gas-phase dissociative electron attachment e⁻ + HfMe(NMe2)2 → HfMe(NMe2) + NMe2⁻ | r2SCAN-D4//ωB97X-D3(BJ) (remark: not checked against measurements; the spin-orbit correction may lower a closed shell slightly too much) | thermodynamic energy threshold E_thr at 0 K: 3.53 eV
the gas-phase dissociative ionization e⁻ + CoMe(CO) → Co(CO) + CH3⁺ + 2 e⁻ | PBE0-D3(BJ)//ωB97X-D3(BJ) (remark: not checked against measurements) | thermodynamic energy threshold E_thr at 0 K: 12.79 eV